{"formula": "Na2RbCsH4O4", "sg": "Cm", "xc": "PBE", "electron effective mass [m_0]": 0.52}
{"formula": "Ge2SeS3", "sg": "C2", "xc": "PET-OMat-S (machine-learned potential)", "ΔH_f [eV per atom]": -0.31}
{"formula": "NiVSi(110) surface", "sg": "F-43m", "case": "5.7 Å film", "xc": "PBE", "remark": "doubtful", "DOS near E_F (about ±0.2 eV) [states/eV per atom]": 0.549, "spin polarisation in the vicinity of the Fermi level [%]": -5.17}
{"formula": "Cd2HgTe3", "sg": "I-4m2", "xc": "PBE", "cell volume per atom [Å3/atom]": 36.5}
{"formula": "MnNbO4", "sg": "Cmmm", "case": "W substituting for Nb, 1 in 6", "xc": "PBEsol", "remark": "doubtful", "M_tot per cell [μ_B]": 0.183, "maximum atom-resolved spin moment [μ_B]": 3.300}
{"formula": "Ca2Cs5As3", "sg": "I4/mmm", "xc": "PBE", "Hill shear modulus [GPa]": 10.19, "VRH Young's modulus [GPa]": 25.57, "elastic tensor component C11 [GPa]": 31.58, "elastic tensor component C12 [GPa]": 15.20, "elastic tensor component C13 [GPa]": 8.14, "elastic tensor component C33 [GPa]": 30.95}
{"formula": "TaHf3Se7Te", "sg": "P3m1", "case": "point defect V(Se)^0 (site 7 of 7), 36-atom cell, from the pure elements", "xc": "r2SCAN", "remark": "doubtful: it includes the strain energy of another functional's geometry", "ΔE_f [eV]": 3.88}
{"formula": "Ru2GeSi", "sg": "P21", "case": "(100) surface, 4.8 Å film", "xc": "r2SCAN", "work function φ [eV]": 4.49}